Calculations on ordered In₀.₅Sc₀.₅N (space group P-3m1) with r2SCAN yield a lowest optical phonon at the zone centre (negative if imaginary) of 117.5 cm⁻¹.
With MS-PBEl, we obtain for La₃Ru₂Ga₃ (space group C2/m) a density of states within about 0.2 eV of the Fermi level of 0.610 states/eV per atom.
Calculations on IrIn₄ (space group Im-3m) with PET-OMat-S (machine-learned potential) yield a lowest optical phonon at the zone centre (negative if imaginary) of -41.41 cm⁻¹.
With r²SCAN+D3(BJ), we obtain for ZrSn3S8 (space group Cm) a computed smallest direct gap of 1.151 eV.
Calculations on MgMnNi₂N (space group P4/mmm) with LAK (remark: doubtful) yield a volume of 12.1 Å³ per atom.
In experiments on unstrained Mo5Ge3 (I4/mcm), the band gap is 0 eV (metallic, no gap). Calculations on Mo₅Ge₃ (space group I4/mcm) (-2.25% strain applied along the [110] axis) with HSE06 yield a computed band gap of 0.00 eV.
Calculations on HfGaB4 (space group Immm) with MACE-MPA-0 (machine-learned potential) (remark: without LO-TO splitting) yield a highest zone-center phonon of 806 cm⁻¹.
With PET-OMat-S (machine-learned potential), we obtain for Cu₂MnCl₄ (space group I-4) a formation energy of -0.85 eV per atom.
Calculations on BaSrRhH₅ (space group Imm2) (-1.2% strain applied along the [100] axis) with HSE06 yield a longest distance from Rh to its first shell of neighbours of 1.811 Å and a mean transverse strain of 0.322 %.
With r2SCAN, we obtain for Hf₂ZnO (space group Cmcm) a density of 12.21 g/cm³, a mean distance to the nearest neighbour of 2.308 Å, a lattice constant a of 3.166 Å, a lattice constant b of 17.52 Å, a lattice constant c of 4.298 Å and a mean distance from the Hf site to its first shell of neighbours of 2.284 Å.
With PBEsol, we obtain for TlCuO2 (space group P63/mmc) (+1.5% biaxial strain in the (0001) plane) a volume of 15.6 Å³ per atom.
With AM05, we obtain for Sr₄N₂FBr (space group R-3m) (remark: doubtful: it includes the strain energy of another functional's geometry) a formation energy of -1.86 eV per atom.
With GFN1-xTB (tight binding), we obtain for AgCuCl₆ (space group R-3) (at a pressure of 1.5 GPa) a volume of 21.4 Å³ per atom.
With HSE06, we obtain for In3Al4P4As3 (space group R3m) (at 4.5 GPa) a volume of 22.4 Å³ per atom.
Calculations on CuTa2Sb3 (space group P-4m2) with MACE-MPA-0 (machine-learned potential) yield a formation energy of -0.03 eV per atom.
Calculations on Sr₂YCo₃O₈ (space group I4/mcm) with PBE+U yield a lattice constant a of 5.460 Å and a lattice constant c of 23.19 Å.
With PET-MAD-S 1.6 (machine-learned potential), we obtain for MgRuGa (space group Amm2) a bulk modulus of 121 GPa.
With HSEsol, we obtain for LaCr4Se8 (space group R-3m) (spins ferromagnetic) a magnetic moment of 0.86 μB per atom.
Calculations on Ba₂Mg₄CoPt (space group Pm) with PBEsol yield a density of states within about 0.4 eV of the Fermi level of 0.761 states/eV per atom, a spin polarisation near the Fermi level of -8.86 % and a largest spin moment on one atom of 0.448 μB.
Calculations on Cd₃MnS₃Se (space group P4/mmm) with PBEsol (remark: not the ground state) yield a density of states within about 0.2 eV of the Fermi level of 0.096 states/eV per atom, a spin polarisation near the Fermi level of 59.07 % and a largest spin moment on one atom of 4.343 μB.
Calculations on MgNi₅Sn (space group P4/mmm) (in the unit cell of MgPd₅Sn) with HSE06 yield a density of states within about 0.2 eV of the Fermi level of 0.361 states/eV per atom, a spin polarisation near the Fermi level of -12.78 % and a largest spin moment on one atom of 0.946 μB.
Calculations on Rh3NiGa2 (space group P-3m1) with r2SCAN yield a volume of 13.2 Å³ per atom.
With TASK, we obtain for LaSrO2Br (space group I4mm) a hole mass (harmonic mean over directions) of 2.945 m_e.
Calculations on Zr3As4 (space group I-43d) with BLYP yield a density of states within about 0.4 eV of the Fermi level of 0.252 states/eV per atom.